reactant complex of the gas-phase abstraction Ru(dmbd)(CO)3 + NH2 → Ru(CH3C(CH2)C(CH2)CH2)(CO)3 + NH3, doublet; dmbd: 2,3-dimethylbutadiene | PW6B95-D3(BJ)//ωB97X-D3(BJ) (remark: not checked against measurements) | H_rel (298 K, separated reactants as zero): -13.7 kJ/mol
product complex of the vapor-phase ligand redistribution AlCl3 + AlH3 → AlHCl2 + AlH2Cl, multiplicity = 1 | PBE0-D3(BJ)//ωB97X-D3(BJ) (remark: not checked against measurements) | H_rel (298 K, separated reactants as zero): -149.4 kJ/mol
pre-reaction complex for the gas-phase abstraction reaction Al(CH3)2Cl + H → Al(CH2)(CH3)Cl + H2, multiplicity = 2 | r²SCAN-D4//ωB97X-D3(BJ) (remark: not checked against measurements) | H_rel (298 K, separated reactants as zero): -50.7 kJ/mol
reactant complex of the gas-phase oxidative addition Rh(C2H4)Cp + CH4 → RhH(C2H4)(CH3)Cp, multiplicity = 1 | PW6B95-D3(BJ)//ωB97X-D3(BJ) (remark: not checked against measurements) | H_rel (298 K, separated reactants as zero): -26.7 kJ/mol